DFT results

Task: estimate the LAK on r²SCAN geometries result for a Zn atom (bonded to 4 O; 2.76 Å from the defect) at an O vacancy (charge +2; the missing O was bonded to 1 In, 1 Ga and 1 Zn; nearest metals In at 2.2 Å, Ga at 2.4 Å, Zn at 2.7 Å, Zn at 2.8 Å and In at 3.2 Å) in amorphous InGaZnO4 (remark: such values missed their lab check; a learned potential made the glass).
Answer: quadrupole coupling C_Q of ⁶⁷Zn 19.6 MHz